Calculations on ScTaAg in P4/nmm with DFT-r2SCAN yield a reflection dip wavelength λ_dip of 420 nm and a reflectance at the dip of 46 %.
Calculations on CaPdAg2 in Cmcm with DFT-r2SCAN yield a reflection dip wavelength λ_dip of 460 nm and a reflectance at the dip of 44 %.
With DFT-r2SCAN, we obtain for RuPtCuSi in F-43m a reflection dip wavelength λ_dip of 540 nm and a reflectance at the dip of 45 %.
With DFT-r2SCAN, we obtain for Hf3NiIr2Ga2Al in Amm2 a reflection dip wavelength λ_dip of 530 nm and a reflectance at the dip of 46 %.